Compound  Space group  Case  Method  Remark  Mean electron mass [electron masses]  measured
LiGaSTe  R3m  -  revPBE+D3(BJ)  -  0.28  -
CuCl  -  sheet  GFN1-xTB (tight binding)  -  0.65  -
Y₂ZnP₂Br₂  R3m  -  r2SCAN meta-GGA  -  0.26  -
titanium(IV) oxide (TiO₂)  P3₂21  +2.4% biaxial strain in the (11-20) plane  GFN1-xTB (tight binding)  doubtful  2.23  unstrained TiO2 (anatase, I41/amd): electron mass 1 m_e (approximate)
MgScGaO₄  R3m  +3% biaxial strain in the (0001) plane  mBJ  -  0.56  -
Al2B3N5  R3m  -  DFT (PBEsol)  -  0.44  -
Ga5ScN6  R3  -  r2SCAN meta-GGA  -  0.22  -
AlGe₂TaO₆  Fm3̄m  at 2.5 GPa  DFT (PBE)  -  0.28  -